- IrInP in F-43m: DFT (LDA) calculated band gap 0.0 eV
- MgCdZn2Te4 in P3m1: MACE-MPA-0 (machine-learned potential) shear modulus (Hill average) 15.80 GPa, Young's modulus (Hill average) 41.86 GPa, elastic constant C11 61.62 GPa, elastic constant C12 31.69 GPa, elastic constant C13 23.78 GPa, elastic constant C33 76.70 GPa